Ag2MgGeTe4 (I-42m), holes by HSE06 + SOC → thermoelectric power at 600 K and a carrier density of 1e+18 cm⁻³ 530 uV/K, thermoelectric power at 600 K and a carrier density of 1e+19 cm⁻³ 344 uV/K, thermoelectric power at 600 K and a carrier density of 1e+20 cm⁻³ 178 uV/K, thermoelectric power at 600 K and a carrier density of 1e+21 cm⁻³ 74 uV/K
lanthanum magnesium arsenide (LaMg3As3) (#194), conduction electrons by HSE06 + SOC → thermoelectric power at 600 K and a carrier density of 1e+18 cm⁻³ -624 uV/K, thermoelectric power at 600 K and a carrier density of 1e+19 cm⁻³ -426 uV/K, thermoelectric power at 600 K and a carrier density of 1e+20 cm⁻³ -235 uV/K, thermoelectric power at 600 K and a carrier density of 1e+21 cm⁻³ -75 uV/K
ordered In0.5Al0.5F2 (#15), p-type carriers by r2SCAN + SOC → thermoelectric power at 600 K and a carrier density of 1e+18 cm⁻³ 658 uV/K, thermoelectric power at 600 K and a carrier density of 1e+19 cm⁻³ 460 uV/K, thermoelectric power at 600 K and a carrier density of 1e+20 cm⁻³ 262 uV/K, thermoelectric power at 600 K and a carrier density of 1e+21 cm⁻³ 78 uV/K
Ba2TeSe (Pmmn), electrons by HSE06 + SOC → thermoelectric power at 600 K and a carrier density of 1e+18 cm⁻³ -579 uV/K, thermoelectric power at 600 K and a carrier density of 1e+19 cm⁻³ -382 uV/K, thermoelectric power at 600 K and a carrier density of 1e+20 cm⁻³ -194 uV/K, thermoelectric power at 600 K and a carrier density of 1e+21 cm⁻³ -59 uV/K
Sr2BiVO6 (Cmc21), holes by HSE06 + SOC → thermoelectric power at 600 K and a carrier density of 1e+18 cm⁻³ 748 uV/K, thermoelectric power at 600 K and a carrier density of 1e+19 cm⁻³ 550 uV/K, thermoelectric power at 600 K and a carrier density of 1e+20 cm⁻³ 350 uV/K, thermoelectric power at 600 K and a carrier density of 1e+21 cm⁻³ 146 uV/K
calcium iridium phosphide (CaIr2P2) (#154), p-type carriers by r2SCAN + SOC (remark: The undoped crystal's own electrons and holes change the coefficient by 10 μV/K or more up to 10¹⁸ per cm³ at 300 K, up to 10²⁰ at 600 K and up to 10²⁰ at 900 K, and the second set's often at heavier doping and lower temperature too. Those values, of which some even have their sign reversed, hang on the gap, and on giving electrons and holes the same relaxation time. r2SCAN usually makes a gap too narrow. HSE06 gives these bands a gap of 0.57 eV) → thermoelectric power at 600 K and a carrier density of 1e+18 cm⁻³ -36 uV/K, thermoelectric power at 600 K and a carrier density of 1e+19 cm⁻³ 119 uV/K, thermoelectric power at 600 K and a carrier density of 1e+20 cm⁻³ 292 uV/K, thermoelectric power at 600 K and a carrier density of 1e+21 cm⁻³ 128 uV/K
monoclinic TbO(OH), p-type carriers by r2SCAN + SOC → thermoelectric power at 600 K and a carrier density of 1e+18 cm⁻³ 690 uV/K, thermoelectric power at 600 K and a carrier density of 1e+19 cm⁻³ 492 uV/K, thermoelectric power at 600 K and a carrier density of 1e+20 cm⁻³ 297 uV/K, thermoelectric power at 600 K and a carrier density of 1e+21 cm⁻³ 128 uV/K
ZnSnTeO6 (#150), conduction electrons by HSE06 + SOC → thermoelectric power at 600 K and a carrier density of 1e+18 cm⁻³ -418 uV/K, thermoelectric power at 600 K and a carrier density of 1e+19 cm⁻³ -226 uV/K, thermoelectric power at 600 K and a carrier density of 1e+20 cm⁻³ -77 uV/K